Computed values

We ran r²SCAN+rVV10 on SiMe2(NMe2)2 adsorbed on bare α-MoO3(010) (molecular adsorption, coverage 0.77 nm⁻²) (remark: the gap nearly closes, so it's sensitive to the cell and method; at best metastable, as a reacted form is lower in r2SCAN+rVV10) and found that its total Bader charge summed over the adsorbate atoms, net of nuclear charge is 0.67 e, its adsorption-induced change in vacuum level, ΔE<sub>vac</sub> is -1.92 eV and its absolute Hirshfeld spin moment of the adsorbate is 0.64 Bohr magnetons.
We ran r²SCAN+rVV10 on an antiparallel bilayer of MoSe2 on WSe2 in AbA CbC stacking (sites lettered from the bottom, anions in capitals, strained to a common lattice, in an applied vertical field D/ε0, positive upward, atoms held fixed, steps are vacuum above minus below, without the applied field's own drop) (remark: not checked against measurements) and found that its dipole potential step at E<sub>ext</sub> = -2 V/nm is -2254.7 mV, its dipole potential step at E<sub>ext</sub> = -1 V/nm is -1143.7 mV, its dipole potential step at E<sub>ext</sub> = -0.4 V/nm is -477.2 mV, its dipole potential step at E<sub>ext</sub> = 0 V/nm is -33.2 mV, its dipole potential step at E<sub>ext</sub> = 0.4 V/nm is 410.9 mV and its dipole potential step at E<sub>ext</sub> = 1 V/nm is 1076.9 mV.
When the reactant complex of the gas-phase reaction MoH2Cp2 + SiF(OSiH3)3 → MoHCp2F + SiH(OSiH3)3 (singlet; second reactant: a molecular model of a fluoride; surface modeled: silica) is calculated with ωB97M-V//ωB97X-D3(BJ) (remark: not checked against measurements), the ΔH(298 K) relative to separated reactants is -36.9 kJ mol⁻¹.
We ran B3LYP-D4/C-PCM on the first intermediate in the aqueous cleavage of the Ge-O bond of Ge(OH)3-OH by HF (3 further explicit waters, etchant at 1 mol/L, associative path; at this point: adduct) and found that its Ge–O(leaving group) distance is 1.816 angstrom, its internuclear separation R(Ge–F) of the new bond is 1.884 angstrom and its entering group–reaction centre–leaving group bond angle is 89 deg.
We ran r²SCAN on HSE06 geometries on lanthanum at the hafnium position (LaHf) in HZO (Pc, no. 7) (polar orthorhombic phase, Hf and Zr in alternate (001) planes, charge 0, spin 1/2, about C1 symmetry, nucleus: Zr with 7 O at 2.05 to 2.23 Å, 3.18 Å from the atom with the most spin) (remark: a lower, rearranged state exists; the defect's images may have set the spin's place) and found that its ⁹¹Zr nuclear quadrupole coupling constant (NQCC) is 18.0 MHz and its spin-up minus spin-down electron count in the atom's Voronoi cell is -0.006 electrons.
When the breaking of the Si–H bond in Si(OH)<sub>2</sub>F-H by aqueous OH⁻ (3 additional explicit H₂O, etchant at 1 mol L⁻¹, alternative pathway (associative) rather than the lowest found) is calculated with ωB97M-V/SMD//B3LYP-D4 (remark: this method missed its lab check), the ΔG‡(25 °C, largest rise from reactants or any earlier minimum) is 60.2 kJ mol⁻¹.
We ran DD-r²SCAN on magnesium at the tin position (MgSn) in cassiterite (stannic oxide) (charge-state-specific ground-state geometry) (remark: the supercell may bias an open shell's anisotropy; not checked against measurements) and found that its minimum principal component of the elastic dipole tensor, charge state -1, Fermi level at the valence band maximum (positive for expansion) is 0.1 eV, its intermediate principal double-force moment of the defect (elastic dipole, positive = expansive), charge -1, Fermi level at the top of the valence band is 0.8 eV and its largest elastic dipole eigenvalue at charge -1, Fermi energy at the valence-band maximum (positive if the lattice expands) is 5.7 eV.
We ran transition-state theory on r²SCAN+rVV10 on the reaction O-H* + MoOF4 → O-MoOF3* + HF on methyl-functionalized amorphous SiO<sub>2</sub> (model of SiOCH) with 2.8 Si-CH<sub>3</sub>/nm² and 1.4 OH/nm² (supercell area 1.45 nm², p<sub>gas</sub> = 10 Pa) (remark: this method missed its lab check on sticking probabilities; one patch of a glass that a learned potential made; the slab may have a lower form) and found that its log10 of the net rate per site in s⁻¹ at 150 °C, ignoring competing reactions is 0.3, its log10 of the net rate per site in s⁻¹ at 250 °C, ignoring competing reactions is 0.1, its log10 of the net rate per site in s⁻¹ at 350 °C, ignoring competing reactions is 0.0 and its log10 of the net rate per site in s⁻¹ at 450 °C, ignoring competing reactions is 0.0.